- AlGa$_{2}$AsSe$_{3}$ (space group #8), (010)-oriented surface, 7.7 Å film: PET-OMAD-S (machine-learned potential) (remark: doubtful: the cells may differ in a second way, such as a distortion that only some of them made, so their differences needn't come from the stated change) surface energy 0.39 J/m²
- Au$_{3}$YCa$_{2}$ (space group #65), (010)-oriented surface, 7.6 Å film: PET-OMAD-S (machine-learned potential) surface energy 0.60 J/m²
- Sn$_{2}$PdMg$_{2}$ (space group #141), (001)-oriented surface, 9.8 Å film: r2SCAN surface energy 0.77 J/m²
- Al$_{4}$Ni$_{3}$Ti (space group #139), (100)-oriented surface, 5.8 Å film: HSEsol (remark: doubtful: it includes the strain energy of another functional's geometry) surface energy 1.97 J/m²
- ZnNi$_{2}$Sc (space group #123), (110)-oriented surface, 4.4 Å film: HSE06 (remark: doubtful: it includes the strain energy of another functional's geometry) surface energy 1.33 J/m²
- L12 Ni$_{3}$Ge (space group #221), (111)-oriented surface, 4.1 Å film: LDA (remark: doubtful: it includes the strain energy of another functional's geometry) surface energy 2.07 J/m²
- Sn$_{2}$Ir$_{3}$Ti$_{2}$ (space group #160), (11-20)-oriented surface, 6.6 Å film: PET-OMat-S (machine-learned potential) surface energy 1.38 J/m²
- Cd$_{4}$MgO$_{5}$ (space group #139), (110)-oriented surface, 9.3 Å film: HSE06 surface energy 0.56 J/m²